Computed values

Formula	Space group	System	Functional	Remark	Result	measured
SnSi₂O₆	C2	under 6 GPa	HSE06@PBE	-	computed Eg (direct) 5.545 eV	-
CdZnSn2O6	R3	+2.25% uniaxial strain along [0001]	GGA-PBEsol	-	directionally averaged hole effective mass (harmonic mean) 2.460 mₑ; energy difference ΔE with respect to the unstrained lattice 2.535 meV per atom; σ_uniaxial (tensile > 0) 3.174 GPa	-
Bi₂O₃	Fd-3m	-	DFT-LDA	doubtful: it includes the strain energy of another functional's geometry	E_f -1.41 eV/atom	Bi2O3 (P21/c): formation enthalpy -573.9 kJ/mol
ordered PdGe₀.₄Si₀.₆	C2/m	under 4 GPa	r2SCAN+SOC	doubtful: the average over energy may be far from the value at the Fermi level itself, and can even change the other way	density of states N(E) averaged over approximately EF ± 0.2 eV 0.302 states/eV per atom	-